Calculated properties

## LiAlSe₂ [#160]
SevenNet-0 (machine-learned potential) results
G<sub>VRH</sub>: 15.49 GPa
Hill-averaged Young's modulus: 40.05 GPa
elastic constant C<sub>11</sub>: 66.68 GPa
elastic constant C<sub>12</sub>: 32.01 GPa
elastic constant C<sub>13</sub>: 14.11 GPa
elastic constant C<sub>33</sub>: 46.53 GPa

## ZrTi3N4 [Pm-3m]
r2SCAN meta-GGA results
D(E) averaged from about 0.2 eV below to about 0.2 eV above E<sub>F</sub>: 0.434 states/eV per atom